ZrTi₄S₈ (R-3m); r²SCAN; magnetisation 0.040 T; spin polarisation at Fermi level 30 %
CsTcHBr6 (P-1); r²SCAN+rVV10; magnetic moment 0.00 μB/atom